optB86b-vdW gives a bilayer of WSSe (S-W-Se from the bottom) on WSe2 midway between AbA BcB and AbA CaC stacking (sites lettered from the bottom, anions in capitals, strained to a common lattice) (remark: not checked against measurements; sensitive to the choice of valence shells) an energy difference ΔE with respect to the AbA BcB stacking order of 19.42 meV per unit cell and a distance from the top atomic plane of the lower layer to the bottom atomic plane of the upper layer of 3.226 Å.
optB86b-vdW predicts that untwisted bilayer MoS₂ with stacking sequence AbA-AbA (at -1% biaxial strain, sites lettered from the bottom, anions in capitals) (remark: not checked against measurements; sensitive to the choice of valence shells) has an energy difference ΔE with respect to the AbA BcB stacking order of 66.18 meV per unit cell and a distance from the top atomic plane of the lower layer to the bottom atomic plane of the upper layer of 3.642 Å.
RPA@PBEsol on r2SCAN+rVV10 geometries gives a bilayer of H-WSTe (S-W-Te from the bottom) on WSe2 midway between AbA BcB and AbA CaC stacking (sites lettered from the bottom, anions in capitals, strained to a common lattice) (remark: not checked against measurements; sensitive to the layer spacing, which this method didn't relax) an energy difference ΔE with respect to the AbA BcB stacking order of 17.39 meV per unit cell.
rev-vdW-DF2 in Quantum ESPRESSO on VASP's geometries predicts that a bilayer of H-MoSTe (Te-Mo-S from the bottom) on WSe2 midway between AbA BcB and AbA CaC stacking (sites lettered from the bottom, anions in capitals, strained to a common lattice) (remark: not checked against measurements; sensitive to the choice of valence shells) has an energy difference ΔE with respect to the AbA BcB stacking order of 10.06 meV per unit cell.
HSE06-D3(BJ) on r2SCAN+rVV10 geometries gives a parallel bilayer of H-MoTe2 midway between AbA BcB and AbA CaC stacking (at -2% biaxial strain, sites lettered from the bottom, anions in capitals) (remark: not checked against measurements; sensitive to the layer spacing, which this method didn't relax) an energy difference ΔE with respect to the AbA BcB stacking order of 38.13 meV per unit cell.
r2SCAN+rVV10 gives a bilayer of WSSe (Se-W-S from the bottom) on MoSe2 with its upper layer shifted 1/6 of the cell's long diagonal from AbA AbA stacking (sites lettered from the bottom, anions in capitals, strained to a common lattice, AbA BcB is at 1/3) (remark: not checked against measurements) an energy difference ΔE with respect to the AbA BcB stacking order of 40.84 meV per unit cell, a distance from the top atomic plane of the lower layer to the bottom atomic plane of the upper layer of 3.633 Å and a Δφ (electrostatic potential in vacuum, above minus below) of -685.3 mV.
optB86b-vdW predicts that a bilayer of WSSe (Se-W-S from the bottom) on MoSSe (Se-Mo-S from the bottom) in AbA CaC stacking (sites lettered from the bottom, anions in capitals, strained to a common lattice) (remark: not checked against measurements; sensitive to the choice of valence shells) has an energy difference ΔE with respect to the AbA BcB stacking order of -8.36 meV per unit cell and a distance from the top atomic plane of the lower layer to the bottom atomic plane of the upper layer of 3.082 Å.
r2SCAN+rVV10 gives a parallel bilayer of WS2 in AbA AbA stacking (at -1% biaxial strain, sites lettered from the bottom, anions in capitals) (remark: not checked against measurements) an energy difference ΔE with respect to the AbA BcB stacking order of 63.49 meV per unit cell and a distance from the top atomic plane of the lower layer to the bottom atomic plane of the upper layer of 3.721 Å.